DFT results

- Ga1 P1 Zr2 in P21/m: DFT (r2SCAN) CIELAB lightness L* 76, a* value 0.00, CIELAB b* 4, colour coordinate C* (CIELAB) 4
- Ca2 Ge3 In1 Rh4 in P-4m2: DFT (r2SCAN) CIELAB lightness L* 80, a* value 1, CIELAB b* 6, colour coordinate C* (CIELAB) 6
- Al1 Hf3 Zn2 in P4/mmm: DFT (r2SCAN) CIELAB lightness L* 78, a* value 1, CIELAB b* 2, colour coordinate C* (CIELAB) 2
- Mo1 Ni1 Si1 in Pnma: DFT (r2SCAN) CIELAB lightness L* 78, a* value -1, CIELAB b* 4, colour coordinate C* (CIELAB) 4
- Au11 Ca1 Pd1 in C2/m: DFT (r2SCAN) CIELAB lightness L* 80, a* value 4, CIELAB b* 7, colour coordinate C* (CIELAB) 8
- Ag1 Bi2 Se4 in C2/m: r2SCAN+rVV10 CIELAB lightness L* 69, a* value -2, CIELAB b* -8, colour coordinate C* (CIELAB) 8
- MgIrIn2 in Cmcm: DFT (r2SCAN) CIELAB lightness L* 77, a* value 0.00, CIELAB b* 5, colour coordinate C* (CIELAB) 5
- ordered Hf0.2Ti0.8Ru in P4/mmm: DFT (r2SCAN) CIELAB lightness L* 81, a* value 1, CIELAB b* -3, colour coordinate C* (CIELAB) 3
- Nb4GeC2 in Cmcm: DFT (r2SCAN) CIELAB lightness L* 79, a* value 0.00, CIELAB b* 5, colour coordinate C* (CIELAB) 5
- Pt2 Rh1 Ta3 in P4/mmm: DFT (r2SCAN) CIELAB lightness L* 82, a* value -1, CIELAB b* 2, colour coordinate C* (CIELAB) 3
- Fe1 Ru1 Sc1 in Imma: DFT (r2SCAN) CIELAB lightness L* 82, a* value 0.00, CIELAB b* 3, colour coordinate C* (CIELAB) 3
- Ge4 La3 Rh2 in C2/m: DFT (r2SCAN) CIELAB lightness L* 73, a* value -1, CIELAB b* -1, colour coordinate C* (CIELAB) 2
- As1 Au2 Ba2 Sb1 in P-6m2: r2SCAN+rVV10 CIELAB lightness L* 74, a* value -3, CIELAB b* 9, colour coordinate C* (CIELAB) 9
- Al2 Pd8 Zn1 in C2/m: DFT (r2SCAN) CIELAB lightness L* 81, a* value 1, CIELAB b* 4, colour coordinate C* (CIELAB) 4
- CaMg9Ag2 in I41/amd: DFT (r2SCAN) CIELAB lightness L* 90, a* value 1, CIELAB b* -1, colour coordinate C* (CIELAB) 1
- Ca5 Hg3 in I4/mcm: DFT (r2SCAN) CIELAB lightness L* 88, a* value 0.00, CIELAB b* -1, colour coordinate C* (CIELAB) 1
- TiMo5Ga2 in P-4m2: DFT (r2SCAN) CIELAB lightness L* 80, a* value 1, CIELAB b* -1, colour coordinate C* (CIELAB) 2
- Bi1 In1 Sr4 in Pmmn: DFT (r2SCAN) CIELAB lightness L* 70, a* value 5, CIELAB b* 1, colour coordinate C* (CIELAB) 5
- Ga1 Si3 Zr5 in P63/mcm: DFT (r2SCAN) CIELAB lightness L* 76, a* value -2, CIELAB b* 4, colour coordinate C* (CIELAB) 4
- Ba1 Ca1 Ga2 Si2 in P63/mmc: DFT (r2SCAN) CIELAB lightness L* 73, a* value -5, CIELAB b* 7, colour coordinate C* (CIELAB) 8
- TiCuP in Pnma: DFT (r2SCAN) CIELAB lightness L* 72, a* value 2, CIELAB b* 1, colour coordinate C* (CIELAB) 2
- Mo2 V5 W1 in Pbam: DFT (r2SCAN) CIELAB lightness L* 82, a* value 1, CIELAB b* 2, colour coordinate C* (CIELAB) 3
- Co7Pd in Fm-3m: DFT (r2SCAN) CIELAB lightness L* 82, a* value 2, CIELAB b* -2, colour coordinate C* (CIELAB) 3
- Hf1 In3 Ir2 Y2 in Amm2: DFT (r2SCAN) CIELAB lightness L* 79, a* value -1, CIELAB b* 5, colour coordinate C* (CIELAB) 5
- Ca3 Pd1 Sn5 in P-62m: DFT (r2SCAN) CIELAB lightness L* 79, a* value 0.00, CIELAB b* -1, colour coordinate C* (CIELAB) 1
- In3 Ir2 Y1 Zr2 in Amm2: DFT (r2SCAN) CIELAB lightness L* 79, a* value -1, CIELAB b* 3, colour coordinate C* (CIELAB) 3
- La1 Se4 Y2 in Cmcm: r2SCAN+rVV10 CIELAB lightness L* 47, a* value 0.00, CIELAB b* -10, colour coordinate C* (CIELAB) 10
- Au1 Ba2 La1 in P4mm: DFT (r2SCAN) CIELAB lightness L* 79, a* value -4, CIELAB b* 8, colour coordinate C* (CIELAB) 9
- Ba1 In5 Y4 in P4/mmm: DFT (r2SCAN) CIELAB lightness L* 81, a* value 0.00, CIELAB b* 0.00, colour coordinate C* (CIELAB) 0.00
- In4 Mg5 Sn1 in P4/mmm: DFT (r2SCAN) CIELAB lightness L* 93, a* value -2, CIELAB b* 1, colour coordinate C* (CIELAB) 2
- Cu2 K1 Sb2 Y1 in P-3m1: r2SCAN+rVV10 CIELAB lightness L* 70, a* value 6, CIELAB b* 3, colour coordinate C* (CIELAB) 6
- Ba1 F1 Sb1 in P21/m: r2SCAN+rVV10 CIELAB lightness L* 75, a* value 2, CIELAB b* 4, colour coordinate C* (CIELAB) 5